Simulation summary

crystal & space group & case & experimental value & method & remark & result \\
\hline
trigonal Cr$_{2}$InGaO$_{8}$ & P$\bar{3}$m1 & - & - & MS-PBEl & doubtful & directional harmonic mean hole mass ⟨1/m$_{h}$*⟩⁻¹ 3.200 m_e \\
monoclinic WO3 & P21/c & +1.5% shear strain between [010] and [001] & unstrained WO3 (P21/c): electron mass 0.9 m_e (298 K, approximate value) & HSE06 & - & electron effective mass m* 0.41 m_e \\
BAl4P4As & I-4 & - & - & HSE06 & - & ΔH$_{f}$ -0.56 eV/atom \\
Ga8P7Sb & I-42m & - & - & r2SCAN & - & calculated minimum direct band gap 1.534 eV \\